Within DFT (LDA), ZnSc₂La [P4/mmm] is found to have a DOS within ~0.2 eV of E_F of 1.404 states/eV per atom.
Within r²SCAN+SOC, Al₂AgAu₂La [P3̄m1] (remark: doubtful: it includes the strain energy of another functional's geometry) is found to have a formation enthalpy of -0.65 eV/atom.